Simulation summary

Within r²SCAN, a Zn atom (bonded to 3 O at 1.85 to 1.95 Å) in InGaZnO4 (amorphous, low density, 5.53 g/cm³) (pristine, quenched model 2) (remark: such values missed their lab check; a learned potential made the glass) is found to have a ⁶⁷Zn NQCC (C_Q) of 46.2 MHz and a ηQ of 0.52.